{"compound": "In5GaSb6", "space_group": "C2/m", "method": "r²SCAN", "shortest distance from In to its first shell of neighbours [Å]": 2.992, "longest distance from In to its first shell of neighbours [Å]": 3.099}
{"compound": "FeBi₂ScO₆", "space_group": "R3", "method": "GGA-PBE", "remark": "doubtful", "mean electron effective mass [m_e]": 3.61}